Simulation summary

PBE0-D3(BJ) gives the gas-phase reaction PdCl2(tmeda) → PdCl2 + tmeda (tmeda: tetramethylethylenediamine) a reactant Pd-N distance to the leaving group of 2.107 Å, an overall Wiberg-Mayer bond order between the leaving ligand and the rest of the complex of 0.65, a q_Bader(LG), reactant (LG = leaving group) of 0.42 e and a D_e (frozen fragment geometries) of 418 kJ/mol.